Computed values

Crystal & Symmetry & System & Theory & Remark & Result \\
\hline
WMoAl$_{10}$ & P312, #149 & +1.5% uniaxial strain along [1-100], other dimensions held & PET-OMat-S (machine-learned potential) & - & E$_{strained}$ − E$_{unstrained}$ 2.605 meV per atom; uniaxial stress σ (positive in tension) 3.630 GPa \\
CuAgN2O4 & Cm & - & r2SCAN meta-GGA & doubtful & electron effective mass m* 2.51 m_e \\
GaB$_{3}$N$_{2}$As$_{2}$ & R3m, #160 & - & GFN1-xTB (tight binding) & - & mean atomic volume 11 Å^3/atom \\
CuZn2GaS4 & I-42m & +2% uniaxial strain along [001] & GGA-PBEsol & doubtful & static dielectric constant 10 \\